Q: What does RPBE//rev-vdW-DF2 give for H atom transfer from adsorbed CH3C to the Al-terminated Al3Ti(110) surface, leaving CH2C* (remark: not checked against measurements)?
A: The reaction energy (each species adsorbed separately) is 0.44 eV.

Q: What does HSE06 give for an O vacancy near the HfO2/SiO2/Si0.75Ge0.25(001) interface (Si0.75Ge0.25 strained to Si) (0.1 Å into the amorphous SiO2 from interface 1, the upper (001) face of Si0.75Ge0.25 against SiO2) (remark: one site in one model; one charge is only metastable; this method missed its lab check)?
A: The transition level above valence band of Si0.75Ge0.25 (0/-1) is 2.83 eV, the transition level above valence band of Si0.75Ge0.25 (0/-2) is 2.02 eV and the transition level above valence band of Si0.75Ge0.25 (-1/-2) is 1.21 eV.

Q: What does HSE06 ΔSCF on r²SCAN+rVV10 geometries give for a C atom (bonded to 3 H, and to Si of the surface) of intact adsorbed AlMe3 on dried a-SiO2 with strained, exposed Si atoms and 1.4 free OH groups per nm² (coverage 0.69 per nm²) (remark: not checked against measurements; one small patch, and a learned potential made the glass; the surface is metastable, as it has a lower form; partly dissociated, with a bond stretched by over 18%; at best metastable, as a reacted form is lower)?
A: The core-level C 1s binding-energy shift (relative to C bonded to 3 H and Al in gaseous AlMe3) is 1.07 eV.

Task: estimate the PBEsol + Boltzmann transport with a constant mean free path result for hexagonal CuSe (r2SCAN structure) (remark: the same calculation in r2SCAN missed its lab check; so anisotropic that a polycrystal's value can lie far from the mean).
Answer: ordinary weak-field Hall coefficient at 295 K (negative if electron-like) (field along a) 4.92 ×10⁻¹⁰ m³/C, ordinary weak-field Hall coefficient at 295 K (negative if electron-like) (field along c) 7.76 ×10⁻¹⁰ m³/C and ordinary weak-field Hall coefficient at 295 K (negative if electron-like) (averaged over directions) 5.87 ×10⁻¹⁰ m³/C

Task: estimate the ωB97M-V/C-PCM//B3LYP-D4 result for the oxidation of the Si–H bond in the silicon cluster model Si(SiH3)F2–H by peracetic acid in water (3 further explicit waters, etchant at 1 mol/L, multistep oxidation) (remark: this method missed its lab check).
Answer: Gibbs energy of the reactant complex relative to the separated reactants (25 °C) 26.9 kJ/mol, Gibbs energy of the first transition state relative to the separated reactants (Si-O forms and H transfer, 25 °C) 35.9 kJ/mol, Gibbs energy of the intermediate relative to the separated reactants (adduct, 25 °C) 44.1 kJ/mol, Gibbs energy of the second transition state relative to the separated reactants (H-O forms, Si-H breaks, O-O breaks and H transfer, 25 °C) 85.7 kJ/mol and Gibbs energy of the product complex relative to the separated reactants (25 °C) -436.8 kJ/mol

Q: What does r²SCAN+rVV10 give for ZrO2 with the monoclinic P21/c structure and dual cation substitution by Al (6.25%) and Ta (6.25%) (clamped to the polar phase's (001) plane at -2% biaxial strain, in its own lowest orientation, one quasi-random Zr28Al2Ta2O64 cell)?
A: The mean Born effective charge of Al is 3.52 e, the mean Born effective charge of Zr is 5.29 e, the mean Born effective charge of Ta is 6.33 e and the mean Born effective charge of O is -2.62 e.

Q: What does r²SCAN give for H on As's site in zinc-blende AlAs in F-43m (charge +2, H relaxed off the site)?
A: The displacement of H from the lattice site is 0.96 Å.

Task: estimate the ωB97M-V without VV10//ωB97X-D3(BJ) result for gaseous Bi(SiH3)2 (name: bis(silyl)bismuth) (remark: not checked against measurements).
Answer: mean static electronic polarizability 16.8 Å³

Q: What does r²SCAN+rVV10 give for F adsorbed at 11.9 nm⁻² on Ru(0001) bearing a 0.25 ML (2×2) adlayer of hcp-site O (1.01 nm² cell) (remark: a rebuilt layer, which a real surface needn't reach; from a provisional projection)?
A: The mean F-Ru ICOHP (added F bonded to 1 Ru) is -4.61 eV and the mean F-Ru bond order ICOBI (added F bonded to 1 Ru) is 0.61.

Q: What does harmonic transition-state theory on RPBE//rev-vdW-DF2 give for SiBr2CH3* → SiBrCH3* + Br* on W(110) (remark: further bonds break past the saddle)?
A: The log10 of the forward rate constant in s⁻¹ (200 °C) is -7.2, the log10 of the forward rate constant in s⁻¹ (300 °C) is -3.6 and the log10 of the forward rate constant in s⁻¹ (400 °C) is -1.0.

Task: estimate the r²SCAN+rVV10 result for a β-Ga2O3 film (C2/m phase, (010) orientation, free-standing, 10 cation layers) (indexed on a 12.2 × 3.0 × 5.8 Å cell, with 3 × (O replaced by 2 F) on each face per 69 Å² cell) (remark: not checked against measurements).
Answer: spacing between cation layers 1 and 2 (counted from the surface, mean of both faces) 1.406 Å, spacing between cation layers 2 and 3 (counted from the surface, mean of both faces) 1.509 Å, spacing between cation layers 3 and 4 (counted from the surface, mean of both faces) 1.548 Å, spacing between cation layers 4 and 5 (counted from the surface, mean of both faces) 1.497 Å and spacing between cation layers 5 and 6 (counted from the surface, mean of both faces) 1.542 Å

Q: What does r²SCAN give for an O vacancy near the interface of amorphous HfO2 on amorphous Al2O3 (5.2 Å into the amorphous HfO2 from interface 2, at a site bonded to 4 Hf) (remark: one site in one model; shallow levels aren't counted; a lower structure may be missing)?
A: The stable charge with the Fermi level at the VBM of amorphous HfO2 is 2 e and the stable charge with the Fermi level at the CBM of amorphous HfO2 is -1 e.

Q: What does HSE06 give for CsCl-type LiAg in Pm-3m, No. 221 (r2SCAN structure)?
A: The product ρλ of resistivity and mean free path (constant mean free path) is 9.60 ×10⁻¹⁶ Ω m².

Q: What does r²SCAN+rVV10 give for MoO2Cl2 on clean Cu(111) (coverage 1.14 per nm², intact) (remark: this method missed its lab check; partly dissociated, with a bond stretched by over 18%; at best metastable, as a reacted form is lower in r2SCAN+rVV10)?
A: The adsorption energy (negative if bound) is -1.47 eV.

Task: estimate the PBE0-D3(BJ)//ωB97X-D3(BJ) result for the gas-phase dissociation InMe3(SMe2) → InMe3 + Me2S (remark: not checked against measurements).
Answer: bond dissociation energy at 0 K 0.57 eV

Q: What does harmonic transition-state theory on RPBE//rev-vdW-DF2 give for the surface reaction CH2C(O)CHC(CH2)O* → CH2CCHC(CH2)O* + O* on the Si-terminated PtSi(011) surface (axes b < a < c) (remark: the barrier may be too low, as DFT didn't follow the whole path)?
A: The log10 of the forward rate constant in s⁻¹ (200 °C) is 3.6, the log10 of the forward rate constant in s⁻¹ (300 °C) is 5.6 and the log10 of the forward rate constant in s⁻¹ (400 °C) is 7.0.

Task: estimate the r²SCAN+rVV10 with PBEsol's Born charges and ε∞ result for a SrTiO3–LaAlO3 perovskite superlattice with (110) orientation (1 and 1 cation planes in turn, stress-free, space group Pmma, pseudocubic axes a ≤ b, single domain at 0 K and fixed strain) (remark: this method missed its lab check; omits the quantum motion that keeps real SrTiO3 non-polar).
Answer: permittivity between fields of ±1 MV/cm (normal to the layers) 49.0, polarization induced by 1 MV/cm (normal to the layers) 4.25 μC/cm² and energy density stored at 1 MV/cm (normal to the layers) 2.13 J/cm³

Task: estimate the harmonic transition-state theory on optB88-vdW//rev-vdW-DF2 result for *Mo(NH2)Cl4 + *H → *Mo(NH2)Cl3 + *HCl over Mo/N-terminated β-phase Mo2N(001) (remark: the same calculation in rev-vdW-DF2 missed its lab check on barriers; only an estimate, as no saddle converged).
Answer: log10 of the forward rate constant in s⁻¹ (200 °C, per site at unit coverages) -4.2, log10 of the forward rate constant in s⁻¹ (300 °C, per site at unit coverages) -1.0, log10 of the forward rate constant in s⁻¹ (400 °C, per site at unit coverages) 1.2 and log10 of the backward rate constant in s⁻¹ (300 °C, per site at unit coverages) 8.7

Task: estimate the PBEsol ΔSCF on r²SCAN+rVV10 geometries result for an O atom (in C7H6O; bonded to C, and to Si of the surface) of reacted benzaldehyde (inserted into a surface Si-Si bond) on (2×1)-reconstructed Si(100) surface with one Si–OH and one Si–H per dimer, all Si–OH on the same side of the row (coverage 0.85 per nm²) (remark: its lab check passed, but had no case like this; other products may be lower).
Answer: core-level O 1s binding energy (from the vacuum level of the adsorbate-free surface, calibrated to one measured line) 536.22 eV

Q: What does r²SCAN give for orthorhombic Hf0.5Zr0.5O2 (Pbcn, nonpolar) doped with 3.12 cation% Al and 1.56 anion% F (stress-free, one quasi-random Zr16Hf15AlO63F cell) (remark: not checked against measurements)?
A: The shortest edge of the pseudocubic cell is 4.936 Å, the middle edge of the pseudocubic cell is 5.212 Å and the longest edge of the pseudocubic cell is 5.715 Å.

Task: estimate the DD-r²SCAN result for Mg on Al's site next to interstitial H in alpha-Al2O3 in R-3c (in its lowest form at each charge) (remark: not checked against measurements).
Answer: relaxation volume (charge +2, Fermi level at the valence band top) 9.9 Å³ and relaxation volume (charge +2, Fermi level at the conduction band bottom) 26.0 Å³

Task: estimate the r²SCAN on r²SCAN+rVV10 geometries result for a C atom (bonded to H and 2 C, and to Rh of the surface; one of 5 alike) of intact adsorbed aniline on adsorbate-free Rh(111) (coverage 1.01 per nm²).
Answer: Bader charge of C (ground state) -0.09 e, Bader charge of C (with the core hole, counting its charge) -1.18 e, adsorbate's gain of Bader electrons with the core hole (which overstates the charge transfer) 0.86 and range of the initial-state C 1s shifts over the like atoms (highest less lowest) 0.27 eV

Task: estimate the DLPNO-CCSD(T)/CBS//B3LYP-D4 plus ωB97M-V/SMD solvation with no outer waters and a literature proton hydration energy result for the aqueous equilibrium C2H3O3⁻ ⇌ C2H2O3²⁻ + H⁺ (ligand, in any protonation state: glycolate) (remark: the same calculation in ωB97M-V/SMD missed its lab check; the method's mean absolute error on like measurements is 3.2 log units).
Answer: pKa at 25 °C 28.3

Q: What does r²SCAN + T-matrix and Boltzmann transport give for the point defect Si_Ga in ZB GaAs (charge +1, no free-carrier scattering, 1e20 defects/cm³) (remark: this method missed its lab check on dopants that give free carriers)?
A: The lattice thermal conductivity at 300 K (with only the defect's mass change) is 37.6 W/(m K).